{"compound": "Ti2TaSi2", "space_group": "P4/mbm", "method": "DFT-r2SCAN", "shear modulus [GPa]": 118, "Young's modulus [GPa]": 288}
{"compound": "ScPd7As2", "space_group": "I4/mmm", "method": "DFT-r2SCAN", "shear modulus [GPa]": 45, "Young's modulus [GPa]": 122}
{"compound": "PrLuSe3", "space_group": "Cmcm", "method": "r2SCAN+rVV10", "shear modulus [GPa]": 35, "Young's modulus [GPa]": 91}
{"compound": "C15 ScIr2", "method": "DFT-r2SCAN", "shear modulus [GPa]": 107, "Young's modulus [GPa]": 279}
{"compound": "Ba8Zn7Tc(CO3)8F16", "space_group": "Pm", "method": "DFT-r2SCAN", "shear modulus [GPa]": 31, "Young's modulus [GPa]": 81}
{"compound": "In2GeTe", "space_group": "R-3m", "method": "r2SCAN+rVV10", "shear modulus [GPa]": 15, "Young's modulus [GPa]": 38}
{"compound": "calcite-type GaBO3", "method": "DFT-PBEsol", "shear modulus [GPa]": 108, "Young's modulus [GPa]": 274}
{"compound": "Pd2AuBi", "space_group": "Fm-3m", "method": "r2SCAN+rVV10", "shear modulus [GPa]": 24, "Young's modulus [GPa]": 69}
{"compound": "NaSr7Cu8O16", "space_group": "I4/mmm", "method": "r2SCAN+U", "shear modulus [GPa]": 67, "Young's modulus [GPa]": 168}
{"compound": "V3WAl2C2", "space_group": "P6_3/mmc", "method": "DFT-r2SCAN", "shear modulus [GPa]": 140, "Young's modulus [GPa]": 340}
{"compound": "ordered Sc0.75Ga0.25N", "space_group": "Pm-3m", "method": "r2SCAN+rVV10", "shear modulus [GPa]": 160, "Young's modulus [GPa]": 384}
{"compound": "DyHfN2", "space_group": "R-3m", "method": "DFT-r2SCAN", "shear modulus [GPa]": 167, "Young's modulus [GPa]": 402}
{"compound": "SmNi3Zn9", "space_group": "C2/m", "method": "DFT-r2SCAN", "shear modulus [GPa]": 50, "Young's modulus [GPa]": 130}
{"compound": "OsAsSe", "space_group": "P2_1/c", "method": "DFT-r2SCAN", "shear modulus [GPa]": 113, "Young's modulus [GPa]": 277}
{"compound": "BaPdIn2Ge", "space_group": "I4mm", "method": "DFT-r2SCAN", "shear modulus [GPa]": 29, "Young's modulus [GPa]": 75}
{"compound": "Ag2SnTe3", "space_group": "Imm2", "method": "r2SCAN+rVV10", "shear modulus [GPa]": 11, "Young's modulus [GPa]": 32}
{"compound": "Pb3GeO5", "space_group": "P2_1", "method": "r2SCAN+rVV10", "shear modulus [GPa]": 27, "Young's modulus [GPa]": 66}
{"compound": "Mg5Cd2In5", "space_group": "C2/m", "method": "DFT-r2SCAN", "shear modulus [GPa]": 13, "Young's modulus [GPa]": 36}
{"compound": "HgGeSb2", "space_group": "I-42d", "method": "r2SCAN+rVV10", "shear modulus [GPa]": 24, "Young's modulus [GPa]": 62}
{"compound": "Sc4AuGa3", "space_group": "Pm", "method": "r2SCAN+rVV10", "shear modulus [GPa]": 50, "Young's modulus [GPa]": 126}
{"compound": "CaIn2O4", "space_group": "Pnma", "method": "DFT-r2SCAN", "shear modulus [GPa]": 71, "Young's modulus [GPa]": 183}
{"compound": "MnGaAl", "space_group": "P4/nmm", "method": "DFT-r2SCAN", "shear modulus [GPa]": 53, "Young's modulus [GPa]": 137}
{"compound": "Y3NiSi3", "space_group": "Imm2", "method": "DFT-r2SCAN", "shear modulus [GPa]": 56, "Young's modulus [GPa]": 142}
{"compound": "MnGaF5", "space_group": "C2/c", "method": "r2SCAN+rVV10", "shear modulus [GPa]": 32, "Young's modulus [GPa]": 85}